Calculations on an interstitial tungsten atom in ordered Mg₀.₅Zn₀.₅O [Pmc2₁] (ordered alloy) with r²SCAN (remark: this charge state isn't settled) yield a shortest W–O separation, defect charge +6 of 1.90 angstrom, a shortest W–O separation, defect charge +5 of 1.90 angstrom, a shortest W–O separation, defect charge +4 of 1.86 angstrom, a shortest W–O separation, defect charge +3 of 1.87 angstrom, a shortest W–O separation, defect charge +2 of 2.08 angstrom and a shortest W–O separation, defect charge +1 of 1.78 angstrom.
With HSE, we obtain for interstitial W in rhombohedral LaAlO3 [R-3c] (remark: the guest may have taken a host atom's site) a shortest W–O separation, defect charge +6 of 1.81 angstrom, a shortest W–O separation, defect charge +5 of 1.89 angstrom and a shortest W–O separation, defect charge +4 of 1.95 angstrom.
With r²SCAN, we obtain for interstitial W in HfSiO4 [I41/amd] (remark: this charge state isn't settled) a shortest W–O separation, defect charge +4 of 1.78 angstrom.